Computed values

LAK gives Al in place of Ti in the a-SiO2 stack between TiN(001) electrodes, with an added 1.7 O/nm² (electrode surface layer at interface 1, local coordination 5×N, areal concentration 8.6×10¹³ cm⁻²) (remark: one site in one model; not checked against measurements) a formation enthalpy at the electrode's Fermi energy, relative to fcc Al and hcp Ti metals of 1.80 eV.